| crystal | space group | functional | result |
|---|---|---|---|
| Ba2NbMoO6 | Fm-3m | r2SCAN+U shifted to the HSE06 gap | zero-frequency electronic refractive index 2.47; electronic part of the relative permittivity (ε_el) 6.09; refractive index at 589 nm 2.91; direct absorption edge (α = 1 μm⁻¹) 2.42 eV; calculated absorption edge offset above E_g 1.24 eV; direct absorption edge (α = 10 μm⁻¹) 2.52 eV |
| Gd3NbO4S3 | Pna21 | r2SCAN shifted to the HSE06 gap | zero-frequency electronic refractive index 2.45; electronic part of the relative permittivity (ε_el) 5.98; refractive index at 589 nm 2.56; static electronic birefringence 0.039; birefringence value (Δn) at λ = 589 nm 0.045; Abbe value 17 |
| KNiRhBr6 | P312 | r2SCAN+U+rVV10 shifted to the HSE06 gap | zero-frequency electronic refractive index 2.04; electronic part of the relative permittivity (ε_el) 4.17; refractive index at 589 nm 2.16; static electronic birefringence 0.104; birefringence value (Δn) at λ = 589 nm 0.150; Abbe value 9.9 |
| NaBaNdGe3O9 | P212121 | r2SCAN shifted to the HSE06 gap | zero-frequency electronic refractive index 1.75; electronic part of the relative permittivity (ε_el) 3.05; refractive index at 589 nm 1.77; static electronic birefringence 0.024; birefringence value (Δn) at λ = 589 nm 0.025; Abbe value 48 |
| Na4Sn3S8 | C2/c | r2SCAN shifted to the HSE06 gap | zero-frequency electronic refractive index 2.23; electronic part of the relative permittivity (ε_el) 4.98; refractive index at 589 nm 2.37; static electronic birefringence 0.051; birefringence value (Δn) at λ = 589 nm 0.060; Abbe value 10 |
| GdCu3(OH)6Cl3 | P-3m1 | r2SCAN shifted to the HSE06 gap | zero-frequency electronic refractive index 1.79; electronic part of the relative permittivity (ε_el) 3.21; refractive index at 589 nm 1.83; static electronic birefringence 0.022; birefringence value (Δn) at λ = 589 nm 0.037; Abbe value 32 |
| Bi2(SeO3)2(SeO4) | C2/c | r2SCAN shifted to the HSE06 gap+SOC | zero-frequency electronic refractive index 2.03; electronic part of the relative permittivity (ε_el) 4.11; refractive index at 589 nm 2.08; static electronic birefringence 0.125; birefringence value (Δn) at λ = 589 nm 0.135; Abbe value 26 |
| BaMg2CrH8 | P-3m1 | r2SCAN shifted to the HSE06 gap | zero-frequency electronic refractive index 2.38; electronic part of the relative permittivity (ε_el) 5.68; refractive index at 589 nm 1.39; static electronic birefringence 0.517; birefringence value (Δn) at λ = 589 nm 1.410; direct absorption edge (α = 1 μm⁻¹) 1.48 eV |
| RbPSe6 | Pca21 | r2SCAN+rVV10 shifted to the HSE06 gap | zero-frequency electronic refractive index 2.65; electronic part of the relative permittivity (ε_el) 7.00; refractive index at 589 nm 2.99; static electronic birefringence 0.270; birefringence value (Δn) at λ = 589 nm 0.396; direct absorption edge (α = 1 μm⁻¹) 2.71 eV |
| C12H11ClN4O4 | P-1 | r2SCAN+rVV10 shifted to the HSE06 gap | zero-frequency electronic refractive index 1.80; electronic part of the relative permittivity (ε_el) 3.25; refractive index at 589 nm 1.87; static electronic birefringence 0.445; birefringence value (Δn) at λ = 589 nm 0.517; Abbe value 16 |
| LiBaScCl6 | P-31c | r2SCAN+rVV10 shifted to the HSE06 gap | zero-frequency electronic refractive index 1.72; electronic part of the relative permittivity (ε_el) 2.97; refractive index at 589 nm 1.75; static electronic birefringence 0.004; birefringence value (Δn) at λ = 589 nm 0.004; Abbe value 37 |
| Bi6ZrO8(PO4)2 | C2 | r2SCAN shifted to the HSE06 gap | zero-frequency electronic refractive index 2.13; electronic part of the relative permittivity (ε_el) 4.55; refractive index at 589 nm 2.19; static electronic birefringence 0.075; birefringence value (Δn) at λ = 589 nm 0.083; Abbe value 27 |